Simulation summary

SCAN gives Pt1 Si2 in Fm-3m, No. 225 a V/N of 15.6 A^3/atom.
DFT-LDA gives the (010) surface plane of F6 Sr1 Te1 in C2/m, No. 12 (slab thickness = 9.5 Å) a calculated band gap of 2.90 eV.
AM05 predicts that Na substituting for Sc in ScTe in P63/mmc (1 in 16) (remark: doubtful: it includes the strain energy of another functional's geometry) has a substitutional energy of 0.31 eV.
r2SCAN+SOC gives a neutral scandium-site vacancy (V<sub>Sc</sub>) in Ga5 Mo1 Sc2 in I4mm, No. 107 (pure-element reservoirs, 32-atom supercell) (remark: doubtful: it includes the strain energy of another functional's geometry) an E<sub>form</sub> of 1.88 eV.